Calculated properties

m-hafnium dioxide, Ta_{Hf}-Ba_{Hf}, charge 0, spin 1/2, about C1 symmetry, nucleus: Hf with 7 O at 2.00 to 2.77 Å, 2.77 Å from the atom with the most spin
functional: r2SCAN on HSE06 geometries
remark: this charge is never the stable one; the isotropic part lacks core polarization
¹⁷⁷Hf Fermi contact hyperfine interaction: -14.3 MHz
¹⁷⁷Hf dipolar HFC A_dip (A∥ = A_iso + 2A_dip): 0.29 MHz